Relaxed structures from a DFT study of W on Si's site near the interface of SiO2 on Si3N4

They can include metastable forms and reference structures, such as a clean host or a free molecule. Learned potentials proposed many of the starting structures, and made any amorphous part.

A periodic cell (H11N81O75Si96W, charge -1, net moment 1 μB), relaxed in r2SCAN:
264
Lattice="11.3 0 0 0 11.3 0 0.0291 0.0511 25.4063" pbc="T T T"
O 8.475 8.904 0.043
O 6.353 10.219 0.16
O 9.047 5.91 0.343
N 1.859 6.519 0.3
Si 6.928 8.701 0.276
Si 3.212 9.796 0.3
O 10.541 10.637 0.342
N 10.759 7.892 0.428
Si 9.594 2.217 0.66
O 11.057 2.877 0.849
O 5.019 6.018 0.761
N 4.238 8.482 0.83
N 1.686 9.307 0.864
Si 1.126 1.948 0.961
Si 3.428 3.956 0.988
Si 6.102 4.853 1.068
N 3.777 11.21 1.075
N 8.31 3.112 1.273
Si 5.511 10.986 1.274
O 2.516 2.622 1.353
Si 10.056 6.628 1.388
N 6.235 1.133 1.581
N 5.028 3.624 1.682
N 9.23 0.865 1.857
Si 1.589 6.128 1.898
N 6.656 8.041 1.859
Si 10.624 11.153 1.912
N 11.245 5.516 1.966
Si 7.747 1.636 2.083
N 0.689 0.911 2.235
N 2.777 4.973 2.299
N 7.13 5.331 2.398
Si 5.061 8.507 2.392
Si 1.321 9.204 2.558
Si 5.465 2.281 2.652
Si 8.048 3.935 2.765
N 5.221 10.149 2.813
Si 7.422 6.96 2.938
N 9.182 7.116 2.891
H 10.288 9.061 2.938
N 10.996 9.786 2.865
Si 3.751 11.087 2.861
N 1.498 7.559 3.055
N 7.039 2.626 3.389
Si 11.027 4.62 3.408
H 3.65 6.954 3.443
N 2.397 10.214 3.496
N 4.264 1.352 3.579
N 0.938 3.442 3.708
N 9.52 3.862 3.695
N 4.426 7.552 3.691
Si 0.735 1.726 3.818
Si 2.458 4.269 3.787
H 9.729 1.81 4.029
N 10.492 1.317 4.462
Si 9.689 6.711 4.521
N 11.192 5.991 4.625
N 6.854 7.383 4.586
N 2.454 5.686 4.71
Si 1.369 6.925 4.684
N 1.965 1.157 4.923
N 3.46 3.545 4.994
Si 3.531 1.887 5.089
N 8.471 5.544 5.118
Si 5.265 7.224 5.147
Si 1.908 10.729 5.08
H 7.403 2.489 5.179
Si 9.063 4 5.412
N 0.344 10.409 5.667
Si 10.304 0.315 5.769
N 9.295 7.77 5.847
N 8.073 2.705 5.933
Si 3.323 4.999 5.942
Si 7.814 6.834 5.918
N 4.884 5.682 6.02
N 1.869 7.7 6.2
N 3.085 10.145 6.229
H 10.925 4.918 6.308
N 8.94 10.682 6.266
H 5.569 10.681 6.403
N 10.226 4.245 6.607
N 5.084 8.283 6.558
N 4.191 1.537 6.675
Si 3.367 8.524 6.782
Si 9.314 9.079 6.881
Si 4.295 11.133 6.951
N 10.752 0.849 7.313
N 2.292 5.172 7.365
Si 5.81 5.274 7.421
N 7.029 6.551 7.4
Si 0.379 10.636 7.368
Si 7.486 2.487 7.524
N 6.081 3.543 7.642
Si 1.839 6.796 7.723
N 7.716 9.161 7.745
Si 8.002 10.894 7.739
Si 6.347 8.134 7.845
N 6.818 0.867 7.912
N 10.777 9.289 7.951
Si 4.691 2.55 8.073
N 1.649 0.202 8.151
Si 10.277 3.785 8.211
N 0.611 3.15 8.275
N 3.177 7.691 8.32
Si 0.55 1.488 8.406
N 8.943 2.713 8.491
Si 1.978 4.064 8.62
N 4.236 10.841 8.688
N 4.92 5.541 8.845
N 3.287 3.09 8.883
N 0.6 6.954 8.941
Si 5.682 0.37 9.226
N 8.895 11.168 9.187
Si 0.253 8.605 9.297
Si 4.308 7.014 9.432
Si 2.618 10.96 9.431
N 5.632 8.143 9.463
Si 9.419 1.469 9.582
N 10.238 4.852 9.56
H 5.296 4.983 9.604
N 5.118 1.858 9.706
N 1.711 9.544 9.875
N 11.103 1.272 9.974
H 9.363 4.87 10.063
N 1.718 4.825 10.162
Si 0.256 5.735 10.189
N 6.481 10.648 10.299
Si 3.587 2.293 10.413
N 2.434 0.986 10.674
Si 8.068 11.179 10.672
Si 5.877 9.137 10.837
N 10.91 8.686 10.892
N 8.45 1.582 10.982
N 3.872 6.492 11.034
H 8.802 7.046 11.036
Si 2.934 5.018 11.348
Si 0.665 0.864 11.373
Si 1.181 9.212 11.467
N 3.678 3.472 11.717
N 11.171 6.245 11.832
Si 9.98 7.537 11.764
O 7.047 8.736 11.933
N 4.474 9.175 11.91
N 8.712 10.755 12.236
Si 3.769 7.637 12.315
N 0.951 10.677 12.282
N 2.04 8.01 12.406
Si 9.089 1.171 12.493
N 10.79 1.599 12.605
O 2.237 5.409 12.781
Si 1.154 6.606 12.931
O 5.611 4.731 12.959
Si 7.443 9.936 13.002
N 6.092 11.062 13.037
Si 4.524 3.53 13.265
N 9.615 8.15 13.325
Si 4.612 10.246 13.311
H 10.186 8.966 13.526
O 3.264 11.129 13.531
O 5.407 2.236 13.605
O 8.046 1.637 13.68
N 4.655 7.051 13.762
Si 1.7 10.747 13.806
Si 6.003 5.956 13.942
O 7.457 6.737 13.925
Si 6.513 1.142 13.962
Si 0.116 1.889 14.144
O 1.193 3.084 14.208
O 0.833 6.871 14.513
Si 8.418 7.936 14.532
O 0.916 0.565 14.634
O 3.6 3.729 14.635
O 1.51 9.423 14.686
N 7.573 9.438 14.654
N 4.846 9.546 14.896
O 10.259 2.188 15.214
Si 4.512 7.921 15.252
Si 2.244 3.284 15.442
O 6.166 5.159 15.361
O 6.397 0.528 15.477
Si 1.521 8.013 15.461
Si 6.283 10.187 15.632
O 3.042 7.628 15.839
O 9.128 7.762 15.974
O 2.404 1.861 16.265
O 5.623 7.405 16.347
O 1.534 4.362 16.483
Si 6.318 5.975 16.748
Si 10.229 1.991 16.813
O 10.496 5.769 16.836
O 0.799 8.222 16.882
O 8.716 1.6 17.148
Si 9.307 6.783 17.249
O 6.138 9.952 17.239
O 0.055 0.932 17.268
O 7.823 6.102 17.341
Si 1.664 0.874 17.387
Si 0.215 4.66 17.432
O 1.953 10.551 17.496
O 10.604 3.345 17.577
O 5.469 5.164 17.819
Si 1.204 9.222 18.112
O 4.64 2.799 18.368
Si 7.938 1.797 18.544
O 7.233 3.257 18.636
Si 5.807 10.765 18.61
O 6.801 0.704 18.676
O 2.227 1.558 18.749
O 9.677 7.49 18.672
O 11.084 9.687 18.743
O 4.352 0.162 18.753
Si 5.75 3.91 18.788
O 0.575 5.109 18.928
Si 3.797 1.642 19.139
O 2.069 8.339 19.192
Si 9.969 8.835 19.562
O 9.025 1.459 19.68
O 8.537 9.556 19.746
O 6.005 9.814 19.909
O 5.63 4.553 20.256
O 3.79 6.521 20.318
Si 0.706 4.952 20.536
Si 2.464 7.457 20.527
O 3.91 2.106 20.68
O 1.816 3.796 20.736
Si 7.343 9.802 20.835
O 1.266 6.427 20.981
O 10.584 8.749 21.07
Si 8.898 0.974 21.224
Si 4.778 5.56 21.2
O 10.632 4.493 21.319
O 7.603 11.294 21.463
O 10.17 0.05 21.584
Si 3.052 3.159 21.563
O 2.836 8.513 21.699
O 8.808 2.413 21.973
O 7.257 8.647 21.96
O 3.897 4.476 22.076
O 5.795 6.454 22.056
Si 10.815 9.979 22.148
O 1.092 10.321 22.346
Si 9.973 3.463 22.448
O 2.492 2.247 22.745
O 11.126 2.408 22.849
Si 6.83 7.375 22.907
Si 2.168 9.265 22.962
O 8.128 6.461 23.262
O 10.107 9.507 23.514
Si 1.203 2.546 23.666
O 9.322 4.261 23.702
O 1.233 8.22 23.766
O 3.79 6.828 23.952
O 3.207 9.895 24.048
O 1.2 4.098 24.115
W 2.754 5.219 24.437
Si 8.354 5.345 24.439
N 6.213 7.855 24.424
H 9.423 1.743 24.717
O 3.921 3.792 24.726
O 1.277 1.438 24.849
O 6.928 4.798 25.015
Si 4.751 7.303 25.142
Si 10.012 9.308 25.118
Si 1.121 7.998 25.364

A periodic cell (H11N81O75Si96W, charge -1, net moment 3 μB), relaxed in r2SCAN:
264
Lattice="11.3 0 0 0 11.3 0 0.0291 0.0511 25.4063" pbc="T T T"
O 8.498 8.932 0.111
O 6.363 10.202 0.153
O 9.039 5.912 0.342
N 1.908 6.561 0.281
Si 6.951 8.688 0.288
Si 3.23 9.799 0.294
O 10.57 10.632 0.339
N 10.769 7.89 0.418
Si 9.627 2.204 0.672
O 5.001 6.006 0.72
N 4.261 8.486 0.819
O 11.084 2.859 0.914
N 1.698 9.325 0.857
Si 1.136 1.903 0.982
Si 6.091 4.856 1.036
Si 3.471 3.816 1.085
N 3.8 11.203 1.083
N 8.329 3.09 1.267
Si 5.531 10.96 1.278
O 2.547 2.517 1.434
Si 10.061 6.626 1.375
N 6.269 1.097 1.597
N 5.071 3.559 1.661
Si 1.597 6.125 1.842
N 9.251 0.843 1.861
N 11.258 5.514 1.943
N 6.664 8.024 1.864
Si 10.635 11.125 1.916
Si 7.777 1.616 2.082
N 2.752 4.917 2.207
N 0.695 0.87 2.256
N 7.116 5.312 2.383
Si 5.072 8.492 2.381
Si 1.338 9.196 2.549
Si 5.508 2.233 2.674
Si 8.053 3.924 2.748
N 5.24 10.129 2.818
Si 7.425 6.938 2.932
N 9.186 7.095 2.884
H 10.303 9.023 2.929
N 11.005 9.754 2.865
Si 3.773 11.064 2.867
N 1.527 7.541 3.022
N 7.069 2.607 3.392
Si 11.03 4.615 3.384
H 3.605 7.016 3.458
N 2.413 10.195 3.499
N 4.296 1.323 3.594
N 0.936 3.432 3.692
N 9.524 3.864 3.681
Si 2.457 4.246 3.742
N 4.436 7.541 3.683
Si 0.736 1.714 3.819
H 9.729 1.799 4.023
N 10.493 1.322 4.471
Si 9.696 6.701 4.515
N 2.474 5.672 4.646
N 11.203 5.985 4.607
N 6.859 7.364 4.579
Si 1.381 6.91 4.652
N 1.974 1.15 4.916
N 3.47 3.534 4.95
Si 3.54 1.876 5.082
N 8.481 5.535 5.116
Si 5.27 7.214 5.138
Si 1.913 10.72 5.076
H 7.413 2.48 5.175
Si 9.072 3.99 5.401
N 0.348 10.409 5.664
Si 10.305 0.312 5.771
N 9.299 7.762 5.841
N 8.08 2.7 5.93
Si 3.324 4.988 5.902
Si 7.819 6.823 5.913
N 4.882 5.672 6.007
N 1.888 7.68 6.168
N 3.085 10.139 6.231
H 10.947 4.894 6.295
N 8.942 10.677 6.264
H 5.567 10.679 6.403
N 5.091 8.275 6.548
N 10.241 4.228 6.592
N 4.191 1.537 6.673
Si 3.375 8.515 6.768
Si 9.318 9.073 6.875
Si 4.294 11.131 6.953
N 10.754 0.844 7.314
N 2.289 5.157 7.328
Si 5.806 5.268 7.413
N 7.028 6.543 7.393
Si 0.383 10.634 7.365
Si 7.49 2.484 7.52
N 6.083 3.539 7.636
Si 1.842 6.785 7.699
N 7.72 9.153 7.741
Si 8.005 10.887 7.738
Si 6.35 8.127 7.839
N 6.821 0.863 7.909
N 10.783 9.284 7.944
N 1.652 0.199 8.149
Si 4.695 2.547 8.072
Si 10.282 3.778 8.2
N 0.616 3.145 8.271
N 3.177 7.68 8.304
Si 0.553 1.484 8.407
N 8.947 2.71 8.487
Si 1.984 4.062 8.603
N 4.238 10.84 8.688
N 4.915 5.537 8.836
N 3.291 3.089 8.878
N 0.604 6.949 8.921
Si 5.685 0.367 9.225
N 8.898 11.162 9.186
Si 0.259 8.599 9.289
Si 4.306 7.011 9.425
Si 2.619 10.957 9.431
N 10.242 4.851 9.546
N 5.631 8.14 9.457
Si 9.42 1.465 9.579
H 5.294 4.981 9.595
N 5.12 1.856 9.704
N 1.714 9.538 9.871
N 11.103 1.271 9.973
N 1.726 4.83 10.143
H 9.369 4.863 10.053
Si 0.26 5.734 10.175
N 6.484 10.643 10.296
Si 3.588 2.291 10.409
N 2.434 0.986 10.671
Si 8.07 11.175 10.673
Si 5.878 9.132 10.834
N 10.911 8.679 10.883
N 8.452 1.578 10.979
N 3.876 6.49 11.03
H 8.8 7.041 11.025
Si 2.936 5.017 11.339
Si 0.663 0.864 11.373
Si 1.179 9.21 11.462
N 3.675 3.47 11.714
N 11.172 6.242 11.819
Si 9.977 7.532 11.756
O 7.048 8.734 11.932
N 4.476 9.17 11.908
N 8.711 10.754 12.239
Si 3.769 7.633 12.314
N 0.949 10.675 12.277
N 2.04 8.007 12.399
Si 9.086 1.172 12.493
N 10.789 1.599 12.607
O 2.234 5.404 12.77
Si 1.152 6.604 12.922
O 5.601 4.725 12.977
Si 7.441 9.933 13.005
N 6.091 11.06 13.033
Si 4.511 3.525 13.27
N 9.602 8.14 13.319
Si 4.612 10.242 13.307
H 10.182 8.949 13.528
O 3.266 11.13 13.518
O 5.393 2.228 13.606
O 8.036 1.643 13.671
N 4.646 7.049 13.769
Si 1.704 10.75 13.798
O 7.445 6.726 13.944
Si 6.507 1.141 13.958
Si 5.988 5.95 13.962
Si 0.107 1.888 14.152
O 1.158 3.106 14.239
O 0.829 6.873 14.504
Si 8.409 7.931 14.535
O 0.933 0.575 14.629
O 3.582 3.723 14.635
O 1.514 9.425 14.673
N 7.563 9.434 14.658
N 4.838 9.547 14.896
O 10.237 2.146 15.216
Si 4.503 7.923 15.258
O 6.135 5.159 15.388
O 6.395 0.528 15.473
Si 2.228 3.299 15.458
Si 1.513 8.017 15.452
Si 6.272 10.19 15.64
O 3.032 7.631 15.843
O 9.129 7.768 15.972
O 2.383 1.882 16.29
O 5.612 7.412 16.359
O 1.545 4.393 16.499
Si 10.215 1.996 16.821
O 10.503 5.788 16.846
Si 6.308 5.983 16.77
O 0.782 8.244 16.865
O 8.696 1.642 17.17
O 6.104 9.971 17.247
O 0.039 0.94 17.29
O 7.822 6.11 17.339
Si 9.305 6.794 17.252
Si 1.651 0.891 17.412
Si 0.218 4.676 17.442
O 1.948 10.569 17.498
O 10.609 3.36 17.553
O 5.477 5.19 17.871
Si 1.196 9.235 18.1
O 4.618 2.81 18.384
Si 7.922 1.816 18.572
Si 5.792 10.78 18.63
O 6.792 0.714 18.679
O 7.207 3.271 18.697
O 9.67 7.502 18.675
O 11.081 9.696 18.744
O 4.342 0.183 18.811
O 2.212 1.566 18.78
Si 5.72 3.919 18.83
O 0.561 5.104 18.947
Si 3.78 1.666 19.181
O 2.069 8.341 19.16
Si 9.968 8.845 19.567
O 9.014 1.468 19.697
O 8.54 9.568 19.753
O 6.007 9.816 19.918
O 5.536 4.524 20.309
O 3.784 6.551 20.342
Si 2.452 7.486 20.513
Si 0.698 4.966 20.558
O 3.9 2.16 20.716
O 1.826 3.823 20.755
Si 7.345 9.806 20.844
O 1.253 6.457 20.97
O 10.591 8.749 21.071
Si 8.895 0.977 21.242
Si 4.754 5.594 21.241
O 10.64 4.488 21.346
O 7.595 11.3 21.474
Si 3.038 3.197 21.619
O 10.157 11.336 21.585
O 2.811 8.571 21.658
O 8.821 2.409 21.999
O 5.833 6.451 22.049
O 7.277 8.647 21.966
O 3.828 4.564 22.172
Si 10.808 9.976 22.158
O 1.074 10.328 22.386
Si 10.011 3.438 22.479
O 2.522 2.291 22.815
O 11.152 2.351 22.833
Si 6.864 7.368 22.913
Si 2.179 9.279 22.963
O 8.157 6.435 23.245
O 10.095 9.488 23.518
Si 1.199 2.579 23.711
O 9.341 4.23 23.73
O 3.848 7.061 23.835
O 1.269 8.185 23.752
W 2.544 5.547 24.033
O 3.201 9.935 24.046
O 1.09 4.097 24.15
Si 8.369 5.327 24.433
N 6.278 7.825 24.445
H 9.489 1.73 24.726
O 1.281 1.424 24.869
O 3.562 4.127 24.926
O 6.937 4.775 25.002
Si 4.763 7.311 25.109
Si 10.021 9.31 25.123
Si 1.13 8.017 25.367

A periodic cell (H11N81O75Si96W, charge -2, net moment 2 μB), relaxed in r2SCAN:
264
Lattice="11.3 0 0 0 11.3 0 0.0291 0.0511 25.4063" pbc="T T T"
O 8.486 8.904 0.044
O 6.364 10.217 0.152
O 9.053 5.922 0.344
N 1.868 6.519 0.294
Si 6.939 8.699 0.276
Si 3.225 9.797 0.294
O 10.549 10.639 0.342
N 10.771 7.892 0.428
Si 9.606 2.219 0.664
O 11.07 2.88 0.844
O 5.03 6.02 0.765
N 4.249 8.483 0.829
N 1.698 9.309 0.856
Si 1.137 1.949 0.961
Si 3.44 3.959 0.98
Si 6.113 4.856 1.075
N 3.793 11.212 1.062
O 2.53 2.623 1.336
N 8.325 3.118 1.275
Si 5.526 10.989 1.266
Si 10.068 6.631 1.393
N 6.253 1.137 1.57
N 5.04 3.625 1.675
N 9.243 0.868 1.857
Si 1.601 6.131 1.896
N 6.669 8.042 1.858
Si 10.636 11.157 1.915
N 11.258 5.516 1.96
Si 7.761 1.641 2.084
N 0.7 0.914 2.233
N 2.787 4.973 2.288
N 7.143 5.333 2.401
Si 5.075 8.511 2.394
Si 5.478 2.282 2.646
Si 1.336 9.208 2.554
Si 8.063 3.937 2.772
N 5.236 10.155 2.802
Si 7.437 6.962 2.943
N 9.197 7.118 2.89
H 10.302 9.064 2.948
N 11.011 9.785 2.859
Si 3.764 11.093 2.853
N 1.516 7.561 3.047
N 7.05 2.627 3.386
Si 11.043 4.622 3.407
H 3.663 6.969 3.456
N 2.411 10.22 3.481
N 4.278 1.356 3.563
N 0.955 3.443 3.698
N 9.537 3.864 3.694
N 4.447 7.559 3.694
Si 0.752 1.728 3.823
Si 2.475 4.272 3.782
H 9.75 1.829 4.069
N 10.514 1.312 4.47
Si 9.709 6.711 4.524
N 11.214 5.992 4.616
N 6.876 7.387 4.584
N 2.478 5.691 4.696
Si 1.391 6.929 4.684
N 1.991 1.161 4.909
N 3.482 3.55 4.979
Si 3.554 1.892 5.082
N 8.489 5.544 5.117
Si 1.932 10.732 5.078
H 7.434 2.479 5.195
Si 5.288 7.231 5.155
Si 9.088 4.002 5.419
N 0.374 10.414 5.664
Si 10.338 0.321 5.794
N 9.319 7.77 5.842
N 8.117 2.694 5.933
Si 3.344 5.005 5.936
Si 7.837 6.839 5.92
N 4.907 5.686 6.013
N 1.891 7.704 6.191
N 3.124 10.143 6.196
H 10.955 4.914 6.322
H 5.619 10.708 6.262
N 8.978 10.675 6.273
N 4.236 1.537 6.644
N 10.253 4.24 6.607
N 5.112 8.293 6.556
Si 3.392 8.53 6.78
Si 9.352 9.075 6.889
Si 4.367 11.124 6.888
N 10.787 0.838 7.338
N 2.309 5.169 7.348
Si 5.84 5.271 7.416
N 7.05 6.557 7.396
Si 0.413 10.632 7.373
Si 7.533 2.474 7.532
N 6.127 3.545 7.612
Si 1.857 6.793 7.716
N 7.751 9.155 7.75
Si 8.057 10.89 7.757
N 6.864 0.849 7.881
Si 6.373 8.141 7.854
N 10.814 9.277 7.94
Si 4.732 2.553 8.048
N 1.684 0.183 8.145
N 0.654 3.126 8.247
Si 10.318 3.752 8.209
N 3.202 7.681 8.304
Si 0.583 1.464 8.464
N 8.983 2.688 8.501
Si 2.008 4.049 8.606
N 4.311 10.797 8.602
N 4.948 5.538 8.835
N 3.339 3.105 8.861
N 0.616 6.951 8.924
Si 5.715 0.355 9.184
N 8.929 11.159 9.216
Si 0.294 8.608 9.298
Si 4.325 7.005 9.427
Si 2.691 10.935 9.403
N 10.257 4.846 9.536
N 5.645 8.136 9.464
Si 9.461 1.464 9.64
N 5.187 1.861 9.645
H 5.293 4.958 9.591
N 1.75 9.524 9.865
N 11.143 1.305 10.029
N 1.732 4.827 10.134
H 9.41 4.791 10.081
Si 0.269 5.733 10.167
N 6.481 10.64 10.29
Si 3.652 2.252 10.377
N 2.626 0.898 10.592
Si 8.06 11.178 10.682
Si 5.858 9.142 10.838
N 10.92 8.706 10.877
N 8.408 1.577 10.982
N 3.871 6.488 11.021
H 8.808 7.074 10.992
Si 2.935 5.003 11.327
Si 0.75 1.082 11.511
Si 1.177 9.279 11.463
N 3.689 3.463 11.684
Si 9.983 7.556 11.732
N 11.166 6.254 11.801
O 7.005 8.727 11.948
N 4.445 9.174 11.903
Si 3.743 7.636 12.299
N 0.934 10.732 12.276
N 8.641 10.765 12.265
N 2.026 8.029 12.404
Si 8.979 1.191 12.536
N 10.601 1.628 12.693
O 2.229 5.416 12.752
Si 1.144 6.617 12.904
O 5.586 4.697 12.981
Si 7.38 9.938 13.01
N 6.025 11.053 13.05
Si 4.46 3.521 13.264
N 9.592 8.153 13.3
Si 4.548 10.238 13.315
H 10.135 8.992 13.489
O 3.221 11.127 13.584
O 7.911 1.666 13.698
O 5.281 2.203 13.655
N 4.633 7.035 13.753
Si 1.636 10.791 13.807
Si 5.977 5.94 13.938
O 7.435 6.718 13.916
Si 6.41 1.13 13.987
Si 0.025 1.922 14.155
O 1.092 3.136 14.256
O 0.797 6.873 14.488
Si 8.394 7.928 14.505
O 3.526 3.757 14.627
O 0.852 0.601 14.657
N 7.53 9.419 14.657
O 1.431 9.452 14.687
N 4.803 9.525 14.9
Si 4.467 7.903 15.238
O 10.216 2.233 15.286
Si 2.179 3.3 15.444
O 6.144 5.16 15.369
Si 1.47 8.029 15.428
O 6.325 0.502 15.501
Si 6.237 10.159 15.635
O 2.989 7.627 15.809
O 9.107 7.742 15.95
O 2.37 1.877 16.272
O 5.558 7.394 16.361
O 1.501 4.367 16.528
Si 6.277 5.979 16.751
Si 10.208 1.997 16.863
O 10.444 5.745 16.856
O 0.769 8.214 16.872
O 8.697 1.58 17.191
Si 9.269 6.784 17.239
O 0.03 0.928 17.309
O 6.115 9.929 17.252
Si 1.64 0.874 17.378
O 7.777 6.126 17.357
Si 0.178 4.656 17.462
O 1.936 10.548 17.487
O 10.584 3.334 17.667
O 5.442 5.152 17.825
Si 1.187 9.216 18.093
O 4.627 2.781 18.367
Si 7.912 1.785 18.572
Si 5.788 10.747 18.617
O 6.777 0.69 18.707
O 7.211 3.247 18.656
O 9.645 7.504 18.661
O 11.074 9.687 18.743
O 4.333 0.143 18.768
O 2.213 1.541 18.751
Si 5.728 3.899 18.788
O 0.544 5.146 18.948
Si 3.78 1.628 19.136
O 2.05 8.333 19.184
Si 9.954 8.84 19.553
O 8.994 1.462 19.716
O 8.53 9.573 19.753
O 5.992 9.802 19.924
O 5.607 4.544 20.258
O 3.783 6.526 20.317
Si 0.691 4.963 20.547
Si 2.454 7.46 20.521
O 3.895 2.107 20.675
O 1.799 3.798 20.734
Si 7.333 9.799 20.842
O 1.265 6.431 21.002
O 10.571 8.749 21.065
Si 4.766 5.56 21.198
Si 8.881 0.969 21.254
O 10.623 4.496 21.338
O 7.589 11.284 21.493
O 10.158 0.048 21.603
Si 3.039 3.161 21.555
O 2.835 8.521 21.688
O 8.799 2.406 22.01
O 7.26 8.635 21.959
O 3.878 4.481 22.074
O 5.793 6.446 22.054
Si 10.81 9.973 22.147
O 1.087 10.317 22.341
Si 9.971 3.459 22.464
O 2.49 2.247 22.742
O 11.129 2.405 22.852
Si 6.831 7.365 22.906
Si 2.171 9.266 22.956
O 8.13 6.448 23.257
O 10.115 9.496 23.517
Si 1.206 2.546 23.668
O 9.333 4.26 23.721
O 1.242 8.217 23.761
O 3.803 6.831 23.951
O 3.213 9.896 24.039
O 1.206 4.098 24.115
W 2.759 5.225 24.43
Si 8.36 5.346 24.447
N 6.224 7.85 24.425
H 9.432 1.745 24.721
O 3.933 3.8 24.718
O 1.282 1.434 24.848
O 6.936 4.799 25.019
Si 4.761 7.303 25.146
Si 10.023 9.308 25.122
Si 1.131 8 25.362
